the coincidence interface of C54 TiSi2(001) with bcc Ta(110), matched at 6:15 surface cells, rotated by 10.7°, Ta strained by 1.6% and 0.2%, with a the shortest axis and c the longest by RPBE (remark: not checked against measurements; an idealized interface; its electronic or magnetic state is unsure) => W_sep, cleavage plane in TiSi₂ behind its interfacial layer 2.56 J m-2
tetragonal (P42/nmc) HfO2 with Ca on 3.12% of the cation sites and compensating vacancies on 1.56% of the O sites, clamped to the polar phase's (111) plane at 0% biaxial strain, in its own lowest orientation, one quasi-random Hf31CaO63 cell by r2SCAN+rVV10 (remark: the tetragonal cell is distorted, and is tetragonal only on average) => Born effective charge Z* of Ca (average) 2.55 e, Born effective charge Z* of Hf (average) 5.21 e, Born effective charge Z* of O (average) -2.60 e
gas-phase reaction MoCl4(NCMe)2 + H2 → MoHCl3(NCMe)2 + HCl, NCMe: acetonitrile by transition-state theory on PBE0-D3(BJ) (remark: not checked against measurements; oxidative addition wasn't searched) => log10 of the pseudo-first-order rate constant in s⁻¹ at 100 Pa of co-reactant and 200 °C -10.1, log10 of the pseudo-first-order rate constant in s⁻¹ at 100 Pa of co-reactant and 300 °C -7.6, log10 of the pseudo-first-order rate constant in s⁻¹ at 100 Pa of co-reactant and 400 °C -5.9
the gas-phase ion-pair formation e⁻ + BH2(SiMe3) → BH(SiMe3)⁺ + H⁻ + e⁻ by r2SCAN-D4//ωB97X-D3(BJ) (remark: not checked against measurements) => 0 K thermochemical limit for the reaction 10.44 eV
α-PbO2-type TiO2 with 1 Sc for Ti and 1 Sb for Ti in 8 formula units, lowest arrangement found, stress-free by PBEsol (remark: the same calculation in r2SCAN+rVV10 missed its lab check; these methods wrongly put other TiO2 phases below rutile; the α-PbO2-type cell's phonons weren't tested) => ΔE vs. rutile -17.0 meV per formula unit
O interstitial at the Σ27 boundary joining (1 -4 1) and (-11 -4 5) planes of two bcc Mo grains, asymmetric, misorientation 35.4°, site ranked 27 of 87 by stability with a machine-learned interatomic potential (1 = most stable), 0.79 solute atoms/nm² by r2SCAN + Landauer transport (remark: this method missed its lab check on pure metals' clean boundaries) => solute-induced increase in specific grain boundary resistance 0.067 fΩ m², resistance-area product 1.01 fΩ m², mean electron reflectivity seen from the (1 -4 1) grain 55.6 %, mean electron reflectivity seen from the (-11 -4 5) grain 54.9 %, area-normalised Landauer conductance, G/A 0.5459 ×10¹⁵ S/m²
reduced-density amorphous InGaZnO₄ (ρ = 4.75 g cm⁻³), O atom (bonded to 1 In, 1 Ga and 1 Zn at 1.88 to 2.06 Å), undefected host, quenched structure no. 5 by r2SCAN (remark: such values missed their lab check; a learned potential made the glass) => NQCC C_Q for ¹⁷O 4.83 MHz, asymmetry parameter of the nuclear quadrupole interaction 0.63
gaseous GaMe2(OH2), name: aquadimethylgallium by ωB97M-V//ωB97X-D3(BJ) => Ga 4p contribution to the hole orbital after ionisation without geometry relaxation 42 %, Ga 4s contribution to the hole orbital after ionisation without geometry relaxation 23 %, C 2p contribution to the hole orbital after ionisation without geometry relaxation 16 %, H 1s contribution to the hole orbital after ionisation without geometry relaxation 6 %, contribution from outside the free atoms' occupied shells to the orbital emptied by vertical ionisation 8 %, RMS radius of the vertically ionized orbital 1.9 Å
HfO₂ in the polar orthorhombic Pca2_1 structure with Ce replacing 12.5% of the cations, the dopants filling adjacent (001) cation planes of the polar phase in turn, zero stress, Hf₂₈Ce₄O₆₄ supercell, homogeneous switching with the polar and spacer layers exchanging roles by r2SCAN+rVV10 (remark: another path to the same state is lower) => volume per cation at the transition state 36.22 Å3, theoretical bandgap energy (at the transition state) 2.39 eV
calcium palladium silicide CaPdSi (P2₁/c), r2SCAN-optimized geometry with lattice parameters b < a < c by PBEsol => mean Fermi velocity vF 4.37 ×10⁵ m/s
aqueous cleavage of the Si-O bond of Si(OPO(OH)2)(OSiH3)2-OSiH3 (a cluster model of SiO2) by HF with H3O⁺, with 3 extra water molecules treated explicitly, 1 mol L⁻¹ preassembled etchant, via an associative pathway by r2SCAN-D4/SMD//B3LYP-D4 (remark: this method missed its lab check) => Gibbs free energy of the product complex relative to the separated reactants at 25 °C -7.0 kJ/mol
I⁻ + Fe channel in DEA to gaseous FeI by ωB97M-V//ωB97X-D3(BJ) (remark: not checked against measurements; a ground state's spin is unsure) => 0 K thermochemical limit for the reaction -0.99 eV